Computed values

At the HSE06 level, the tetragonal (P42/nmc) phase of HfO<sub>2</sub> doped with Mn on 9.38% of cation sites, with 4.69% of the O sites vacant for charge compensation (cell and ions relaxed to zero stress, single Hf<sub>29</sub>Mn<sub>3</sub>O<sub>61</sub> SQS cell) (remark: not checked against measurements; the tetragonal cell is distorted, and is tetragonal only on average) shows a shortest cell edge in the pseudocubic setting of 5.084 Å, a middle pseudocubic lattice parameter of 5.092 Å and a longest edge of the pseudocubic cell of 5.094 Å.
According to PBEsol, tetragonal (P42/nmc) HfO2 (clamped to the polar phase's (111) plane at -3% biaxial strain, in its own lowest orientation) (remark: not checked against measurements; the tetragonal cell is distorted, and is tetragonal only on average) has a shortest cell edge in the pseudocubic setting of 5.120 Å, a middle pseudocubic lattice parameter of 5.137 Å and a longest edge of the pseudocubic cell of 5.384 Å.
At the PBEsol level, the tetragonal (P42/nmc) phase of HfO<sub>2</sub> doped with Y on 6.25% of cation sites, with 1.56% of the O sites vacant for charge compensation (in-plane lattice fixed to the polar phase's (111) plane at +2% biaxial strain, most stable orientation of this phase, one Hf<sub>30</sub>Y<sub>2</sub>O<sub>63</sub> special quasirandom structure) (remark: not checked against measurements; the tetragonal cell is distorted, and is tetragonal only on average) shows a shortest cell edge in the pseudocubic setting of 5.090 Å, a middle pseudocubic lattice parameter of 5.103 Å and a longest edge of the pseudocubic cell of 5.195 Å.
At the LDA level, cation-anion co-doped m-ZrO<sub>2</sub> (P21/c), Sc on 3.12% of cation sites, Cl on 1.56% of anion sites (cell and ions relaxed to zero stress, single Zr<sub>31</sub>ScO<sub>63</sub>Cl SQS cell) (remark: not checked against measurements) shows a shortest cell edge in the pseudocubic setting of 5.087 Å, a middle pseudocubic lattice parameter of 5.207 Å and a longest edge of the pseudocubic cell of 5.212 Å.
According to PBEsol, orthorhombic antipolar ZrO<sub>2</sub> (space group No. 61, Pbca) containing beryllium on 6.25% of its cation sites and charge-balancing oxygen vacancies on 3.12% of its O sites (cell and ions relaxed to zero stress, single Zr<sub>30</sub>Be<sub>2</sub>O<sub>62</sub> SQS cell) (remark: not checked against measurements) has a shortest cell edge in the pseudocubic setting of 5.040 Å, a middle pseudocubic lattice parameter of 5.091 Å and a longest edge of the pseudocubic cell of 5.216 Å.
According to PBEsol, non-polar orthorhombic (Pbcn) Hf0.5Zr0.5O2 with Sb on 12.5% of the cation sites and compensating vacancies on 3.12% of the O sites (stress-free, one quasi-random Hf14Zr14Sb4O62 cell) (remark: not checked against measurements) has a shortest cell edge in the pseudocubic setting of 4.983 Å, a middle pseudocubic lattice parameter of 5.209 Å and a longest edge of the pseudocubic cell of 5.676 Å.
According to r2SCAN, polar orthorhombic (Pca21) HfO2 with uncompensated vacancies on 1.56% of the O sites (clamped to the polar phase's (111) plane at 0% biaxial strain, in its own lowest orientation, Hf32O63 cell) (remark: not checked against measurements) has a shortest cell edge in the pseudocubic setting of 5.030 Å, a middle pseudocubic lattice parameter of 5.052 Å and a longest edge of the pseudocubic cell of 5.242 Å.
At the r2SCAN level, antipolar orthorhombic (Pbca) Hf0.5Zr0.5O2 with La on 6.25% of the cation sites and compensating vacancies on 1.56% of the O sites (clamped to the polar phase's (001) plane at -2% biaxial strain, in its own lowest orientation, one quasi-random Hf15Zr15La2O63 cell) (remark: not checked against measurements) shows a shortest cell edge in the pseudocubic setting of 4.976 Å, a middle pseudocubic lattice parameter of 5.192 Å and a longest edge of the pseudocubic cell of 5.290 Å.
At the r2SCAN+rVV10 level, 12.5 cat.% Y-doped tetragonal (P42/nmc) HfO<sub>2</sub> with charge-compensating vacancies on 3.12% of the oxygen sites and the dopants filling consecutive cation planes perpendicular to the c axis of the polar phase (Hf<sub>28</sub>Y<sub>4</sub>O<sub>62</sub> supercell, zero stress) (remark: not checked against measurements; the tetragonal cell is distorted, and is tetragonal only on average) shows a shortest cell edge in the pseudocubic setting of 5.102 Å, a middle pseudocubic lattice parameter of 5.113 Å and a longest edge of the pseudocubic cell of 5.138 Å.
At the r2SCAN+rVV10 level, Pbcn-phase HfO<sub>2</sub>:Mo (Mo on 6.25% of cation sites) with compensating cation vacancies on 3.12% of cation sites (cell and ions relaxed to zero stress, single Hf<sub>29</sub>Mo<sub>2</sub>O<sub>64</sub> SQS cell) (remark: not checked against measurements) shows a shortest cell edge in the pseudocubic setting of 4.947 Å, a middle pseudocubic lattice parameter of 5.133 Å and a longest edge of the pseudocubic cell of 5.589 Å.
At the r2SCAN+rVV10 level, the tetragonal (P42/nmc) phase of HfO<sub>2</sub> doped with Mg on 3.12% of cation sites, with 1.56% of the O sites vacant for charge compensation (in-plane lattice fixed to the polar phase's (111) plane at +1% biaxial strain, most stable orientation of this phase, one Hf<sub>31</sub>MgO<sub>63</sub> special quasirandom structure) (remark: not checked against measurements; the tetragonal cell is distorted, and is tetragonal only on average) shows a shortest cell edge in the pseudocubic setting of 5.055 Å, a middle pseudocubic lattice parameter of 5.082 Å and a longest edge of the pseudocubic cell of 5.178 Å.
According to PBEsol, monoclinic (P21/c) HfO2 with La on 6.25% of the cation sites and Nb on 6.25% of the cation sites (clamped to the polar phase's (001) plane at -2% biaxial strain, in its own lowest orientation, one quasi-random Hf28La2Nb2O64 cell) (remark: not checked against measurements) has a shortest cell edge in the pseudocubic setting of 4.955 Å, a middle pseudocubic lattice parameter of 5.147 Å and a longest edge of the pseudocubic cell of 5.392 Å.
At the r2SCAN level, t-ZrO<sub>2</sub> (space group P42/nmc) with 6.25% Ce placed in adjacent cation planes in turn, the planes perpendicular to c of the polar phase (Zr<sub>30</sub>Ce<sub>2</sub>O<sub>64</sub> supercell, zero stress) shows a shortest cell edge in the pseudocubic setting of 5.115 Å, a middle pseudocubic lattice parameter of 5.116 Å and a longest edge of the pseudocubic cell of 5.245 Å.
According to PBEsol, tetragonal (P42/nmc) HfO2 with Sr on 6.25% of the cation sites and compensating vacancies on 3.12% of the O sites (clamped to the polar phase's (001) plane at 0% biaxial strain, in its own lowest orientation, one quasi-random Hf30Sr2O62 cell) (remark: not checked against measurements; the tetragonal cell is distorted, and is tetragonal only on average) has a shortest cell edge in the pseudocubic setting of 5.023 Å, a middle pseudocubic lattice parameter of 5.093 Å and a longest edge of the pseudocubic cell of 5.254 Å.
According to r2SCAN+rVV10, orthorhombic antipolar Hf<sub>0.5</sub>Zr<sub>0.5</sub>O<sub>2</sub> (space group No. 61, Pbca) containing scandium on 6.25% of its cation sites and charge-balancing oxygen vacancies on 1.56% of its O sites (in-plane lattice fixed to the polar phase's (001) plane at -1% biaxial strain, most stable orientation of this phase, one Hf<sub>15</sub>Zr<sub>15</sub>Sc<sub>2</sub>O<sub>63</sub> special quasirandom structure) (remark: not checked against measurements) has a shortest cell edge in the pseudocubic setting of 4.990 Å, a middle pseudocubic lattice parameter of 5.100 Å and a longest edge of the pseudocubic cell of 5.189 Å.
According to HSE06, Y-substituted m-phase ZrO<sub>2</sub> (P21/c) with an Y cation fraction of 6.25% and a compensating O-vacancy fraction of 1.56% (cell and ions relaxed to zero stress, single Zr<sub>30</sub>Y<sub>2</sub>O<sub>63</sub> SQS cell) (remark: not checked against measurements) has a shortest cell edge in the pseudocubic setting of 5.181 Å, a middle pseudocubic lattice parameter of 5.205 Å and a longest edge of the pseudocubic cell of 5.342 Å.
At the PBEsol level, Nb/N co-substituted tetragonal ZrO<sub>2</sub> of space group P42/nmc, with Nb on 3.12% of cation sites and N on 1.56% of anion sites (cell and ions relaxed to zero stress, single Zr<sub>31</sub>NbO<sub>63</sub>N SQS cell) (remark: not checked against measurements) shows a shortest cell edge in the pseudocubic setting of 5.068 Å, a middle pseudocubic lattice parameter of 5.068 Å and a longest edge of the pseudocubic cell of 5.179 Å.
According to LDA, La/F co-substituted tetragonal Hf<sub>0.5</sub>Zr<sub>0.5</sub>O<sub>2</sub> of space group P42/nmc, with La on 12.5% of cation sites and F on 6.25% of anion sites (cell and ions relaxed to zero stress, single Hf<sub>14</sub>Zr<sub>14</sub>La<sub>4</sub>O<sub>60</sub>F<sub>4</sub> SQS cell) (remark: not checked against measurements; the tetragonal cell is distorted, and is tetragonal only on average) has a shortest cell edge in the pseudocubic setting of 5.126 Å, a middle pseudocubic lattice parameter of 5.134 Å and a longest edge of the pseudocubic cell of 5.174 Å.
According to LDA, Cd-substituted m-phase ZrO<sub>2</sub> (P21/c) with a Cd cation fraction of 9.38% and a compensating O-vacancy fraction of 4.69% (cell and ions relaxed to zero stress, single Zr<sub>29</sub>Cd<sub>3</sub>O<sub>61</sub> SQS cell) (remark: not checked against measurements) has a shortest cell edge in the pseudocubic setting of 5.120 Å, a middle pseudocubic lattice parameter of 5.142 Å and a longest edge of the pseudocubic cell of 5.266 Å.
At the PBEsol level, Al,Ce-codoped t-Hf<sub>0.5</sub>Zr<sub>0.5</sub>O<sub>2</sub> (P42/nmc) with 12.5% Al and 6.25% Ce on the cation sublattice and 3.12% of O sites vacant for charge compensation (cell and ions relaxed to zero stress, single Hf<sub>13</sub>Zr<sub>13</sub>Al<sub>4</sub>Ce<sub>2</sub>O<sub>62</sub> SQS cell) (remark: not checked against measurements; the tetragonal cell is distorted, and is tetragonal only on average) shows a shortest cell edge in the pseudocubic setting of 5.064 Å, a middle pseudocubic lattice parameter of 5.069 Å and a longest edge of the pseudocubic cell of 5.191 Å.
At the r2SCAN level, orthorhombic Pbca (antipolar) ZrO<sub>2</sub> doped with Sn at a 6.25% cation-site fraction and made O-deficient by uncompensated vacancies on 3.12% of O sites (cell and ions relaxed to zero stress, single Zr<sub>30</sub>Sn<sub>2</sub>O<sub>62</sub> SQS cell) (remark: not checked against measurements) shows a shortest cell edge in the pseudocubic setting of 5.027 Å, a middle pseudocubic lattice parameter of 5.124 Å and a longest edge of the pseudocubic cell of 5.278 Å.
At the LDA level, scandium and niobium co-doped HfO<sub>2</sub>, monoclinic P21/c polymorph, 3.12% and 3.12% of cation sites respectively (cell and ions relaxed to zero stress, single Hf<sub>30</sub>ScNbO<sub>64</sub> SQS cell) (remark: not checked against measurements) shows a shortest cell edge in the pseudocubic setting of 5.043 Å, a middle pseudocubic lattice parameter of 5.136 Å and a longest edge of the pseudocubic cell of 5.209 Å.
At the r2SCAN+rVV10 level, monoclinic (P21/c) HfO2 with Mo on 12.5% of the cation sites and compensating vacancies on 6.25% of the cation sites (stress-free, one quasi-random Hf26Mo4O64 cell) (remark: not checked against measurements) shows a shortest cell edge in the pseudocubic setting of 5.055 Å, a middle pseudocubic lattice parameter of 5.155 Å and a longest edge of the pseudocubic cell of 5.281 Å.
At the r2SCAN+rVV10 level, the tetragonal (P42/nmc) phase of HfO<sub>2</sub> doped with Fe on 6.25% of cation sites, with 1.56% of the O sites vacant for charge compensation (cell and ions relaxed to zero stress, single Hf<sub>30</sub>Fe<sub>2</sub>O<sub>63</sub> SQS cell) (remark: not checked against measurements; the tetragonal cell is distorted, and is tetragonal only on average) shows a shortest cell edge in the pseudocubic setting of 5.055 Å, a middle pseudocubic lattice parameter of 5.070 Å and a longest edge of the pseudocubic cell of 5.164 Å.